Compound, Space group, Case, Theory, Remark, Result
orthorhombic titanium monosilicide (TiSi), Pnma, "randomly distributed Si vacancies, defect site fraction 6.2/100 overall, 12% on Si sites, FM initial guess, static ions, mean over x, y and z, σ = σ_↑ + σ_↓", PBEsol + Kubo-Greenwood, "spin mixing could raise it; may be somewhat high, as the method gives the perfect crystal a resistivity too; the host has few or slow carriers, so it may be off severalfold; relaxed without spin", residual resistivity 158 μΩ cm; residual resistivity per defect concentration 25 μΩ cm per % of sites
Si3H8* → SiH3SiH2SiH2* + H* on Si-terminated C54-TiSi2(111) with 5.9 I/nm² preadsorbed, -, periodic surface cell of 1.36 square nanometres, harmonic transition-state theory on optB88-vdW//rev-vdW-DF2, "the same calculation in rev-vdW-DF2 missed its lab check on clean surfaces' barriers; the surface itself rearranges; an adsorbed state may be short-lived; the layer has a lower arrangement that the search missed; the layer rearranges into a higher form than its reference, and a lower one may exist", "log10 of the backward rate constant in s⁻¹ (300 °C, per site at unit coverages) 5.6"
tetragonal ordered In0.5Al0.5P, P-4m2, "As_i, optimal growth conditions for doping, As at -0.02 eV on a chemical-potential scale where the pure element is 0", r2SCAN with HSE06 band edges, a lower state may be missing; an unsure finite-size correction; not checked against measurements, formation energy with Fermi level at valence band top (charge +3) 2.10 eV
β-silicon carbide, -, "(C_Si–C_Si) defect complex, 3C polytype, charge +1, spin 1/2, about Cs symmetry, nucleus: Si with 4 C at 1.88 to 1.92 Å, 4.3 Å from the atom with the most spin", PBEsol on HSE06 geometries, -, net spin on the atom (in its Voronoi cell) 0.011 electrons
amorphous Ga-Zn oxide (Ga:Zn = 2:1), -, "O atom (bonded to 3 Ga and 1 Zn; 3.51 Å from the defect) at an O vacancy holding two H (charge 0; as two H on metals; the missing O was bonded to 2 Ga and 1 Zn; nearest metals Ga at 1.7 Å, Zn at 1.8 Å, Ga at 2.1 Å, Ga at 3.0 Å and Ga at 3.3 Å)", r²SCAN, such values missed their lab check; a learned potential made the glass, quadrupole coupling C_Q of ¹⁷O 2.58 MHz; field-gradient asymmetry η 0.79
the reaction Ru(C6H6)(chd)* → Ru(C6H6)* + chd* on Al-terminated RuAl(100) precovered with 22.3 Ru per nm², -, "1.61 nm² cell, chd: 1,3-cyclohexadiene", harmonic transition-state theory on rev-vdW-DF2, "this method missed its lab check on clean surfaces' barriers; the surface itself rearranges; an adsorbate's ring lies on the surface, and has nearly left its metal; it may split as it lands; the search may have missed a lower arrangement of the layer; no saddle, and the path may rise further; may be too fast, as any rise to the separated fragments isn't counted", log10 of the forward rate constant in s⁻¹ (200 °C) -4.8; log10 of the forward rate constant in s⁻¹ (300 °C) -1.6; log10 of the forward rate constant in s⁻¹ (400 °C) 0.6
diamond cubic Si, Fd-3m, "Ge on Si's site next to interstitial Cl, net spin 0 μB at charge +1 and 1 μB at charge 0", r²SCAN, the pair isn't bound at some charges; depends on the cell's size; such energies were too low in their lab check, vertical photoionization energy (electron release from charge 0) 0.06 eV; vertical emission energy if radiative (hole capture at charge 0) 0.72 eV; vertical photoionization energy (hole release from charge +1) 0.76 eV
a-InGaZnO4 (cooling rate 270 K/ps), -, O vacancy (charge +2), r²SCAN, "not checked against measurements; a learned potential made the glass; without the cell's charged background, about 0.2 eV higher per unit of positive charge; with the core hole its sign may differ; some sites aren't minima in HSE06; some sites include a lasting rearrangement of the glass", "initial-state O 1s binding-energy shift (averaged over the O within 4 Å of the defect, relative to the same atoms without it, mean over 34 sites) 0.19 eV; initial-state O 1s binding-energy shift (averaged over the O within 4 Å of the defect, relative to the same atoms without it, lowest of 34 sites) -0.13 eV; initial-state O 1s binding-energy shift (averaged over the O within 4 Å of the defect, relative to the same atoms without it, highest of 34 sites) 0.49 eV"
"SiO2 (amorphous, surface OH: 4.1 nm⁻²)", -, "band of the antisymmetric deformation of CH3 bonded to Si (4 modes per cell) at the reacting site after the step O-H* + SiMe3(OEt) → O-SiMe2(OEt)* + CH4, slab model with a cell area of 1.5 nm²", r2SCAN+rVV10, "not checked against measurements; one small patch, and a learned potential made the glass; the product may have lower forms", "infrared intensity (per cell, field normal to the surface) 6.4 km/mol"
ZnO in the NaCl (B1) structure containing 16.7% lithium and 16.7% aluminum on the metal sites, -, "fully relaxed Zn32Li8Al8O48 supercell, one special quasi-random structure", GGA-PBEsol, the same calculation in HSE06 missed its lab check, theoretical band gap (counting any defect levels) 1.6 eV
the reaction Ir(acac)3* → Ir(acac)2* + acac* on Ir(211) precovered with 5.5 NH per nm², -, "1.82 nm² cell, acac: acetylacetonate", RPBE//rev-vdW-DF2, "the layer rearranges into a higher form than its reference, and a lower one may exist; the search may have missed a lower arrangement of the layer; DFT didn't follow the whole path; the clean surface's value is doubtful; it binds differently on the clean surface", "energy of the transition state less that on the clean surface, both relative to the gas 2.95 eV"
dissociation of adsorbed Si3H8 into adsorbed SiH3SiHSiH3 and adsorbed H on Si-terminated MnP-type RhSi(011) (axes b < a < c) precovered with 12.6 Si atoms/nm², -, periodic surface cell of 1.58 square nanometres, harmonic transition-state theory on optB88-vdW//rev-vdW-DF2, the same calculation in rev-vdW-DF2 missed its lab check on clean surfaces' barriers; the search may have missed a lower arrangement of the layer, "log10 of the forward rate constant in s⁻¹ (200 °C) 9.3; log10 of the forward rate constant in s⁻¹ (300 °C) 9.7; log10 of the forward rate constant in s⁻¹ (400 °C) 10.0; log10 of the backward rate constant in s⁻¹ (300 °C, per site at unit coverages) 3.5; log10 of the reaction probability per collision from the gas (300 °C) -1.0"